Computed values

crystal	symmetry	case	method	result
Cu$_2$Al$_3$	P-3m1	suspended 1.09 nm diameter [0001]-oriented nanowire, 32 atoms per repeat, as Al19Cu13	r²SCAN	fractional coordination loss 1 − ⟨Z⟩/Z$_{bulk}$ of the ideal cut (neighbors within 3 Å) 22 %; fraction of undercoordinated atoms in the ideal bulk-cut structure 66 %
IrAl	Pm-3m	suspended 2 nm diameter [111]-oriented nanowire, 122 atoms per repeat, as Al61Ir61	r²SCAN	fractional coordination loss 1 − ⟨Z⟩/Z$_{bulk}$ of the ideal cut (neighbors within 3.11 Å) 13 %; fraction of undercoordinated atoms in the ideal bulk-cut structure 39 %
Ni$_2$Al$_3$	P-3m1	suspended 0.85 nm diameter [2-1-10]-oriented nanowire, 17 atoms per repeat, as Al10Ni7	r²SCAN	fractional coordination loss 1 − ⟨Z⟩/Z$_{bulk}$ of the ideal cut (neighbors within 2.91 Å) 28 %; fraction of undercoordinated atoms in the ideal bulk-cut structure 82 %
Al$_3$Ir	P6$_3$/mmc	suspended 0.98 nm diameter [0001]-oriented nanowire, 38 atoms per repeat, as Al28Ir10	r²SCAN	fractional coordination loss 1 − ⟨Z⟩/Z$_{bulk}$ of the ideal cut (neighbors within 3.06 Å) 25 %; fraction of undercoordinated atoms in the ideal bulk-cut structure 74 %